Computed values

With DFT (PBEsol), we obtain for Rh$_{2}$AgSn$_{2}$ (P4/mbm) a bulk modulus B of 156 GPa.